With DFT-r2SCAN, we obtain for KTlCdZrS4 (I222) (remark: doubtful) a directionally averaged hole effective mass (harmonic mean) of 0.925 m₀. Calculations on NbVRu3Sn2 (R3m) with DFT-PBEsol yield an average DOS within approximately ±0.2 eV of the Fermi level of 0.130 states/eV per atom.